Calculated properties

At the r2SCAN + T-matrix and Boltzmann transport level, the point defect N_O in bixbyite indium(III) oxide (charge -1, no free-carrier scattering, 1e20 defects/cm³) (remark: this method missed its lab check on dopants that give free carriers) shows a mean phonon-defect scattering rate at 0.5 THz (mass perturbation only) of 4.6e-06 ns⁻¹, a mean phonon-defect scattering rate at 1 THz (mass perturbation only) of 7e-05 ns⁻¹, a mean phonon-defect scattering rate at 1.5 THz (mass perturbation only) of 0.00034 ns⁻¹, a mean phonon-defect scattering rate at 2 THz (mass perturbation only) of 0.0010 ns⁻¹, a mean phonon-defect scattering rate at 3 THz (mass perturbation only) of 0.0037 ns⁻¹ and a mean phonon-defect scattering rate at 4 THz (mass perturbation only) of 0.0046 ns⁻¹.
According to PW6B95-D3(BJ)//ωB97X-D3(BJ), CrO2Cl2(g) + (CH3)2NNH2(g) → CrO2(CH3N(CH3)NH)Cl(g) + HCl(g) (remark: the same calculation in ωB97M-V missed its lab check on activation energies; part of the path wasn't followed, so the barrier may be higher) has an enthalpy of the singlet transition state relative to the separated reactants at 298 K of 19.9 kJ mol⁻¹.
According to LAK on r2SCAN geometries, an O atom (bonded to 2 In and 1 Ga; 3.01 Å from the defect) at an O vacancy (charge +2; the missing O was bonded to 2 In and 1 Ga; nearest metals In at 2.2 Å, In at 2.3 Å, Ga at 2.8 Å, Ga at 3.3 Å and Ga at 3.5 Å) in non-crystalline In-Ga oxide of metal composition In:Ga = 1:2 (remark: such values missed their lab check; a learned potential made the glass; includes a lasting rearrangement of the glass) has a ¹⁷O C_Q of 3.68 MHz.
At the PBE0-D3(BJ)/SMD//B3LYP-D4 level, the oxidation of the Ge–Ge bond in the germanium cluster model GeH(GeH3)2–GeH3 by peracetic acid in aqueous solution (3 further explicit waters, etchant at 1 mol/L, one-step oxidation) (remark: this method missed its lab check) shows a Gibbs energy of the transition state relative to the separated reactants (2 Ge-O bonds form, Ge-Ge breaks, O-O breaks and H transfer, 25 °C) of 126.7 kJ mol⁻¹.